At the r2SCAN+rVV10 level, a slab model of the antipolar orthorhombic Pbca HfO₂ (100) surface (free-standing, 6 cation layers) (indexed on a 10.0 × 5.2 × 5.0 Å cell, with 1 H2O taken up on each face per 26 Å² cell) (remark: not checked against measurements) shows a mean bond length of O bound to 2 cations (at the surface) of 1.97 Å, a mean Bader charge of O bound to 2 cations (at the surface) of -1.23 e, a mean bond length of O bound to 4 cations (at the surface) of 2.19 Å, a mean Bader charge of O bound to 4 cations (at the surface) of -1.36 e, a mean bond length of OH bound to 1 cation (at the surface) of 2.03 Å and a mean Bader charge of OH bound to 1 cation (at the surface) of -0.66 e.